crystal & symmetry & case & theory & result \\
\hline
NaVO$_{3}$ & No. 161 & - & r2SCAN & optical permittivity ε$_{opt}$ 5.12; wavenumber of the lowest optical phonon at the Γ point 101 1/cm; max. Gamma-point phonon frequency (incl. LO/TO splitting) 934 1/cm \\
Hf$_{2}$Sn$_{4}$Ta$_{2}$O$_{13}$ & No. 20 & - & r2SCAN & E$_{form}$ -2.6 eV/atom \\
NaAgI$_{2}$ & No. 123 & - & r²SCAN+rVV10 & net magnetization 0.0 μ_B/atom \\
SnF$_{3}$ & No. 167 & - & r²SCAN+rVV10 & V/N 19 Å^3/atom \\
WSeS & No. 187 & carriers: holes & PBEsol, with the gap widened to HSE06's & high-frequency dielectric constant with the band gap corrected to the HSE06 value 11.6; static dielectric constant with the band gap corrected to the HSE06 value 11.8 \\
Sc$_{2}$TaB$_{6}$ & No. 191 & spin-orbit: if heavy & Ziman's formula (on r²SCAN's electron-phonon coupling, with PBEsol's spin-orbit correction) & (1/ρ)(dρ/dT) of the phonon-limited resistivity at 300 K in r2SCAN with any SOC correction 0.511 % per K \\
Sr$_{2}$La(103) slab & No. 129 & - & r2SCAN & surface formation energy 0.5 J/m^2 \\
Ba3IrO6 & C2/m & (001) surface & r2SCAN & surface formation energy 0.8 J/m^2 \\
filled skutterudite CeFe4P12 & Im-3 & - & Boltzmann equation in the hybrid HSE06 & average phonon linewidth-to-frequency ratio at 300 K from the Boltzmann transport equation with HSE06 0.20 % \\
B2 MnNi & Pm-3m & (211) surface & r2SCAN & work function Φ 4.2 eV \\
Ni6SiO8 & Fm-3m & - & r2SCAN & E$_{form}$ -1.5 eV/atom \\
Li$_{3}$Ca$_{2}$NbP$_{4}$ & No. 164 & - & r2SCAN & E$_{form}$ -1.1 eV/atom \\
Mn$_{2}$Ru(CN)$_{6}$ & No. 162 & - & r2SCAN & maximum local magnetic moment 4.23 Bohr magnetons; saturation magnetic polarisation J$_{s}$ 0.00 T; E(lowest non-FM order) − E(FM) -11 meV per magnetic atom \\
CsScHf$_{7}$O$_{16}$ & No. 1 & - & r²SCAN0 & E$_{form}$ -3.7 eV/atom \\
Zn2Al2Ge & I4/mmm & - & vdW-DF-cx & E$_{form}$ 0.1 eV/atom \\
TiSiTe & No. 129 & - & r²SCAN+D4 & E$_{form}$ -0.7 eV/atom \\